Simulation summary

When monoclinic Nb2TaCN2 (C2, #5) is calculated with DFT (PBEsol), the energy of formation is -1.02 eV per atom.

We ran DFT (PBEsol) on tetragonal Zn2HfBa (P4/mmm, #123) and found that its bulk modulus is 57 GPa.